Q: What does harmonic transition-state theory on r²SCAN+rVV10//rev-vdW-DF2 give for BH2OCH(CH2N(CH3)2)(CH3)* → dmap* + BH2* on Cu(111) (dmap: 1-dimethylamino-2-propoxide) (remark: the same calculation in rev-vdW-DF2 missed its lab check on barriers)?
A: The log10 of the rate constant of the forward reaction in s⁻¹ at 200 °C is 1.7, the log10 of the rate constant of the forward reaction in s⁻¹ at 300 °C is 3.7, the log10 of the rate constant of the forward reaction in s⁻¹ at 400 °C is 5.0, the log10 of the reverse rate constant in s⁻¹ at 300 °C, per site at unit coverages is 8.7 and the log10 of the fraction of gas-phase collisions with the surface that lead to reaction at 300 °C is -4.3.

Task: estimate the harmonic transition-state theory on rev-vdW-DF2 result for the surface reaction SiI2CH3* → CH3* + SiI2* on the Si termination of TiSi(210) indexed with b < c < a (remark: this method missed its lab check on barriers; a bond is so stretched that an adsorbate may be little more than its pieces; further bonds break past the saddle).
Answer: log10 of the reverse rate constant in s⁻¹ at 300 °C, per site at unit coverages 2.3

Task: estimate the RPBE result for the Σ37 (743)[-111] symmetric tilt grain boundary in CsCl-type NiAl (remark: not checked against measurements; a lower structure may exist; may depend on the cell's size).
Answer: γ_GB 0.800 J/m^2

Task: estimate the optB88-vdW//rev-vdW-DF2 result for H atom adsorbed on the Rh(111) surface (remark: the same calculation in rev-vdW-DF2 missed its lab check).
Answer: formation energy relative to H2(g) -0.46 eV

Q: What does r2SCAN meta-GGA give for the Sn_Si–N_Si center in diamond cubic Si (No. 227) (ground-state structure at each charge state q)?
A: The lowest eigenvalue of the elastic dipole tensor in charge state +1, with the Fermi level at the VBM (positive for lattice expansion) is -8.6 eV, the intermediate principal value of the elastic dipole tensor (positive = expansive) for charge state +1, Fermi level at the VBM is -8.6 eV and the maximum principal elastic dipole, charge +1, E_F − E_VBM = 0 (positive for expansion) is -6.2 eV.

Task: estimate the scalar-relativistic r²SCAN result for the isolated neutral P–K diatomic system (pair energy minus the sum of the isolated-atom energies, lowest state found) (remark: not checked against measurements).
Answer: pair interaction energy at an interatomic distance of 0.15 Å 10121.3 eV, pair interaction energy at an interatomic distance of 0.2 Å 5811.7 eV, pair interaction energy at an interatomic distance of 0.25 Å 3673.8 eV, pair interaction energy at an interatomic distance of 0.3 Å 2524.1 eV, pair interaction energy at an interatomic distance of 0.35 Å 1796.0 eV and pair interaction energy at an interatomic distance of 0.4 Å 1271.8 eV

Task: estimate the HSE06 on r²SCAN geometries result for a Ga atom (neighbours O at 1.80, 1.83, 1.85 and 1.86 Å; nearest metal In at 2.98 Å; 4.4 Å from the defect) at an O vacancy (charge +1; the missing O was bonded to 2 Ga and 1 Zn; nearest metals Ga at 1.8 Å, Zn at 2.1 Å, Ga at 2.7 Å, Zn at 3.1 Å and Zn at 3.6 Å) in a-InGaZnO4 (low density, 5.24 g/cc) (remark: a learned potential made the glass; this form is never the stable one in HSE06).
Answer: site-projected s spin magnetisation (PAW sphere) 0.003 electrons, p-orbital spin population in the atom's PAW sphere 0.003 electrons and d-projected spin population within the atomic PAW sphere 0.001 electrons

Q: What does ωB97M-V//ωB97X-D3(BJ) give for the gas-phase dissociation As(SH)⁻ → As⁻ + SH (remark: not checked against measurements)?
A: The E_diss at 0 K is 3.02 eV.

Task: estimate the r2SCAN meta-GGA result for V_O–Cl complex near the a-HfO2/a-In2O3 interface (a-HfO2 side of interface 1, d = 1.0 Å) (remark: one site in one model; a lower structure may be missing; not checked against measurements).
Answer: reaction energy of passivation with Cl2 as the atomic reservoir, E_F at midgap of amorphous In2O3 (negative if exothermic) -0.97 eV and E_reaction (passivation by HCl, −1/2 H2) at E_F = E_midgap of a-In2O3, negative for exothermic 0.00 eV

Q: What does HSE06-D3(BJ)//r²SCAN+rVV10 with a CCSD(T) cluster correction give for the etch step (*O)SiF3 + HCOOH(g) → *OH + SiF3(OCHO)(g) (HCOOH breaking the last Si-O back bond; once the site has reacted with 2 HF) on SiO2 (amorphous, OH surface density 4.1/nm²) (reacting Si initially has nearest neighbors F at 1.56, 1.57 and 1.57 Å and O at 1.60 Å and loses its bond to the one at 1.60 Å, 1.45 nm² cell) (remark: not checked against measurements; a better way to the gas may need less; one patch of a glass that a learned potential made; one site of one small amorphous model; the surface is metastable, as it has a lower form)?
A: The desorption energy of the gas-phase product is 0.37 eV.

Q: What does harmonic transition-state theory on r²SCAN+rVV10//rev-vdW-DF2 give for the reaction CH3C(CH2)CH3* → CH3C(CH)CH3* + H* on Ru(0001) (remark: the same calculation in rev-vdW-DF2 missed its lab check on barriers)?
A: The log10 of the rate constant of the forward reaction in s⁻¹ at 200 °C is 11.6, the log10 of the rate constant of the forward reaction in s⁻¹ at 300 °C is 11.9, the log10 of the rate constant of the forward reaction in s⁻¹ at 400 °C is 12.1, the log10 of the reverse rate constant in s⁻¹ at 300 °C, per site at unit coverages is 7.4 and the log10 of the fraction of gas-phase collisions with the surface that lead to reaction at 300 °C is 0.0.

Task: estimate the RPBE on r²SCAN+rVV10 geometries result for Ni single atom on pristine 1H-phase MoTe2 monolayer, free-standing (remark: the same calculation in r2SCAN+rVV10 missed its lab check).
Answer: adsorption energy at the most stable site, relative to the isolated atom (positive = bound) 3.11 eV and transition-state energy relative to the isolated atom, for passage through the sheet -2.82 eV

Q: What does rev-vdW-DF2 give for an ordered monolayer of the thiol C10H5F17S (R-SH → RS* + ½ H2, R = 1H,1H,2H,2H-perfluorodecyl) on pristine TiN(100) (Γ = 2.8 molecules nm⁻², 1/cell) (remark: this kind of calculation missed its lab check)?
A: The adlayer thickness from the outermost atom of the uncoated surface to that of the adsorbates, disregarding hydrogen is 12.2 Å.

Q: What does optB88-vdW//rev-vdW-DF2 give for cuprite (Cu2O) (remark: not checked against measurements)?
A: The harmonic ΔG of formation from Cu(s) + O2(g) at 200 °C and 1 bar O2 is -0.411 eV atom⁻¹, the harmonic ΔG of formation from Cu(s) + O2(g) at 300 °C and 1 bar O2 is -0.387 eV atom⁻¹ and the harmonic ΔG of formation from Cu(s) + O2(g) at 400 °C and 1 bar O2 is -0.364 eV atom⁻¹.

Task: estimate the PBEsol ΔSCF on r²SCAN+rVV10 geometries result for a C atom (bonded to 3 H and Al, and to Mo of the surface; one of 3 alike) of intact adsorbed AlMe3 on Mo(110) (clean surface) (at a coverage of 0.89/nm²) (remark: its lab check passed, but had no case like this; at best metastable, as a reacted form is lower).
Answer: Fermi-referenced C 1s XPS binding energy calibrated to a single measured peak 283.53 eV

Task: estimate the r²SCAN+rVV10//rev-vdW-DF2 result for the reaction ring-C6* → chain-C6* on Al/Sc-terminated Al3Sc(111) (chain-C6: a chain of bare carbon atoms, ring-C6: a ring of bare carbon atoms) (remark: the same calculation in rev-vdW-DF2 missed its lab check).
Answer: reaction barrier measured from the adsorbed reactant 1.44 eV